DFT results

Formula & Space group & Case & Theory & Result \\
\hline
W2Al & - & (11-20) film, about 13 Å thick ({110} on the underlying cubic axes), with Cu for the outermost Al & HSE & N(E) within ~0.2 eV of E$_F$ 0.517 states/eV per atom \\
Mo$_3$NbC$_2$N$_2$ & P$\bar{6}$m2 & neutral vacancy on the C sublattice, supercell size: 32 atoms & r²SCAN & average outward relaxation of the first-neighbor shell around the defect 0.065 Å; maximum host-atom displacement 0.103 Å \\